HSEsol gives cubic RbBH₄ (F4̄3m) an atomic volume of 14 Å³/atom.